formula & symmetry & system & method & result \\
\hline
tetragonal Pb$_{3}$SSe$_{4}$Sn$_{2}$ & I4/mmm, #139 & (100) surface plane, 6.4 Å film & r2SCAN & average nearest-neighbour interatomic distance 2.795 angstrom; distance between the top and bottom atomic planes of the slab 4.226 angstrom; minimum nearest-neighbour distance 2.638 angstrom \\
NbRh8 & I4/mmm & (001) surface, 5.7 Å film & r2SCAN & average nearest-neighbour interatomic distance 2.639 angstrom; distance between the top and bottom atomic planes of the slab 3.686 angstrom; minimum nearest-neighbour distance 2.619 angstrom \\
rhombohedral Cu$_{2}$RuY$_{4}$Zn & R$\bar{3}$m, #166 & (11$\bar{2}$0) surface plane, 4.9 Å film & r2SCAN & average nearest-neighbour interatomic distance 2.719 angstrom; distance between the top and bottom atomic planes of the slab 2.757 angstrom; minimum nearest-neighbour distance 2.678 angstrom \\
orthorhombic As$_{2}$CaSrZn & Cmc2$_{1}$, #36 & (110) surface plane, 8.2 Å film & HSE06 & average nearest-neighbour interatomic distance 2.637 angstrom; distance between the top and bottom atomic planes of the slab 7.846 angstrom; minimum nearest-neighbour distance 2.387 angstrom \\
rhombohedral AuBi$_{2}$Pt & R$\bar{3}$m, #166 & (11$\bar{2}$0) surface plane, 4.0 Å film & r2SCAN & average nearest-neighbour interatomic distance 2.670 angstrom; distance between the top and bottom atomic planes of the slab 2.083 angstrom; minimum nearest-neighbour distance 2.641 angstrom \\
AgAu$_{8}$Pd$_{2}$ & - & (110) slab, about 8 Å thick (on the ordered crystal's own axes), with Ni for the outermost Au & PBEsol & average nearest-neighbour interatomic distance 2.657 angstrom; out-of-plane distance between the outermost atoms 6.487 angstrom; distance from a substituent to the closest unsubstituted atom of the slab 2.478 angstrom \\
Sc3AsTe2 & C2/c & (010) surface, 12.0 Å film & r2SCAN & average nearest-neighbour interatomic distance 2.768 angstrom; distance between the top and bottom atomic planes of the slab 10.73 angstrom; minimum nearest-neighbour distance 2.667 angstrom \\
CaRuCuSi2 & I-4m2 & (100) surface, 9.9 Å film & r2SCAN & average nearest-neighbour interatomic distance 2.474 angstrom; distance between the top and bottom atomic planes of the slab 8.386 angstrom; minimum nearest-neighbour distance 2.297 angstrom \\
tetragonal Mn$_{4}$Nb$_{5}$Ru & P4/mmm, #123 & (110) surface plane, 8.6 Å film & PBEsol & average nearest-neighbour interatomic distance 2.530 angstrom; distance between the top and bottom atomic planes of the slab 6.649 angstrom; minimum nearest-neighbour distance 2.398 angstrom \\
trigonal C$_{3}$TaVW & P3m1, #156 & (11$\bar{2}$0) surface plane, 9.2 Å film & r2SCAN & average nearest-neighbour interatomic distance 2.054 angstrom; distance between the top and bottom atomic planes of the slab 7.814 angstrom; minimum nearest-neighbour distance 1.915 angstrom \\
B5PAs2Sb2 & Imm2 & (010) surface, 6.9 Å film & r2SCAN & average nearest-neighbour interatomic distance 2.053 angstrom; distance between the top and bottom atomic planes of the slab 6.262 angstrom; minimum nearest-neighbour distance 1.888 angstrom \\
trigonal BaIO$_{6}$Rh & P312, #149 & (11$\bar{2}$0) surface plane, 10.5 Å film & r2SCAN & average nearest-neighbour interatomic distance 1.954 angstrom; distance between the top and bottom atomic planes of the slab 10.05 angstrom; minimum nearest-neighbour distance 1.761 angstrom \\